Simulation summary

[r2SCAN meta-GGA] LiBiGe2O6 [P4/mmm], at 9 GPa (remark: without LO-TO splitting): highest optical phonon frequency at Γ = 952 cm^-1
[WC] Sr2N [R-3m], +2.4% uniaxial strain along [0001] (remark: without LO-TO splitting): highest optical phonon frequency at Γ = 372 cm^-1